First-principles data

DFT-LDA run on Sn2HgBi2 [P-1], (001) surface, 23.0 Å film (remark: doubtful) finished: N(E) within ~0.2 eV of EF = 0.495 states/eV per atom
HSE06 hybrid DFT run on Pt3Al [No. 127], Nb substituting for Pt (site 3 of 3), 1 in every 24 substituted finished: N(E) within ~0.4 eV of EF = 0.334 states/eV per atom
DFT (PBEsol) run on VIrCoAl(110) slab [No. 216], 4.2-Å-thick slab finished: γ_surf = 2.29 J/m²
DFT-LDA run on Ni6In2C [No. 123], neutral interstitial N atom, 36-atom cell, chemical potentials of the pure elements (remark: doubtful: it includes the strain energy of another functional's geometry) finished: E_form = 0.93 eV
vdW-DF2 run on Sr2Ni3, (110) film, about 9 Å thick, with Ba for the outermost Sr finished: work function φ = 2.94 eV
rVV10 run on H2I3 [Fdd2], S substituting for I (site 1 of 2), 1 in 18 (remark: doubtful) finished: N(E) within ~0.4 eV of EF = 0.441 states/eV per atom
r2SCAN meta-GGA run on Rb2SnTe5 [No. 69], As substituting for Te (6-fold site), 1 in every 20 substituted finished: c-axis lattice parameter = 15.70 Å, mean dopant-site bond length (CN = 2) = 2.633 Å, ΔV/V (per-atom volumes) = -0.195 %
r2SCAN meta-GGA run on Fr2Na3I5 [C2/m] finished: atomic volume = 45.0 Å^3/atom
EAM (force field) run on Fe5Pt4 [No. 139] finished: atomic volume = 12.6 Å^3/atom
r2SCAN+rVV10 run on In3NP2 [No. 119], Fe substituting for In (next to 2 N and 2 P), 1 in every 15 substituted finished: net μ_spin per cell = 5 Bohr magnetons, largest atomic spin magnetic moment = 3.567 Bohr magnetons
r2SCAN meta-GGA run on Pd7BiAs2 [No. 69], neutral Pd-on-As antisite, periodic cell with 30 atoms finished: average outward displacement of the defect's nearest neighbors = 0.112 Å, maximum atomic displacement in the host lattice = 0.122 Å
HSE06 hybrid DFT run on YbPd2Si(010) slab [No. 62], 3.4-Å-thick slab finished: theoretical band-gap energy = 0.00 eV
HSE06 hybrid DFT run on L21 ScCu2Ga(110) slab, 4.3-Å-thick slab (remark: doubtful: it includes the strain energy of another functional's geometry) finished: γ_surf = 1.40 J/m²
DFT (PBEsol) run on Cs2Zn2STe2 [No. 12] finished: lowest q = 0 optical phonon frequency ν_opt (minus sign if imaginary) = 29.58 cm-1
DFT (PBEsol) run on Pb8Se3Te4S [No. 6] finished: theoretical band-gap energy = 0.20 eV
r2SCAN meta-GGA run on WCo2Ni [P4/mmm] finished: unit-cell edge length a = 3.622 Å, c-axis lattice parameter = 3.468 Å
r2SCAN+rVV10 run on ZrTi3Te8, neutral Zr-on-Ti antisite in a sheet, periodic cell with 36 atoms finished: work function φ = 4.97 eV
r2SCAN meta-GGA run on TbNiBC [No. 129], Ag substituting for Ni, 1 in every 8 substituted finished: N(E) within ~0.4 eV of EF = 0.533 states/eV per atom, degree of spin polarisation around EF = -52.93 %, net μ_spin per cell = 48.89 Bohr magnetons, largest atomic spin magnetic moment = 6.000 Bohr magnetons
TASK run on Ni3Ge(100) slab [No. 59], 8.1-Å-thick slab finished: N(E) within ~0.2 eV of EF = 0.859 states/eV per atom
r2SCAN meta-GGA run on ScSbO4(001) slab [No. 14], 5.3-Å-thick slab finished: theoretical direct band gap = 2.791 eV
r2SCAN meta-GGA run on BaIrPdO6(11-20) slab [No. 149], 10.5-Å-thick slab finished: work function φ = 5.86 eV
DFT (PBEsol) run on CaMgGe(001) slab [No. 62], 4.1-Å-thick slab finished: theoretical band-gap energy = 0.34 eV
r2SCAN meta-GGA run on Cu3NbS3Se [R3m] finished: unit-cell edge length a = 7.885 Å, c-axis lattice parameter = 9.411 Å
HISS run on La2PtNiZn4 [Amm2] finished: atomic volume = 19.7 Å^3/atom
r2SCAN+rVV10 run on CoRhF6(11-20) slab [No. 148], 5.0-Å-thick slab finished: largest atomic spin magnetic moment = 2.968 Bohr magnetons
r2SCAN+D3(BJ) run on 2H-SnS2 [P-3m1] (remark: doubtful) finished: orientationally averaged effective hole mass (harmonic average) = 1.068 m₀
SevenNet-l3i5 (machine-learned potential) run on NbW2Mo2S10, neutral missing S atom (next to 2 Mo and 1 Nb) in a sheet, 30-atom cell, chemical potentials of the pure elements finished: E_form = 2.11 eV
TASK run on SrCrF4 [I4/mcm], Cl substituting for F, 1 in 16 (remark: doubtful) finished: theoretical widest gap in the density of states around EF = 2.213 eV
DFT (PBEsol) run on V2AlN [P63/mmc] finished: N(E) within ~0.2 eV of EF = 0.671 states/eV per atom, G_VRH = 137.4 GPa, aggregate Young's modulus Y (VRH) = 332.2 GPa, elastic modulus C11 = 354.2 GPa, elastic modulus C12 = 68.53 GPa, elastic modulus C13 = 128.8 GPa
BEEF-vdW run on Ta2RuPt(001) slab [No. 12], 4.8-Å-thick slab finished: work function φ = 5.05 eV
DFT-LDA run on Cs2Ga2As2O(110) slab [No. 12], 7.6-Å-thick slab (remark: doubtful: it includes the strain energy of another functional's geometry) finished: γ_surf = 0.45 J/m²
r2SCAN+D3(BJ) run on Ca4AuZn [No. 123], neutral interstitial Ar atom, periodic cell with 24 atoms finished: N(E) within ~0.4 eV of EF = 0.695 states/eV per atom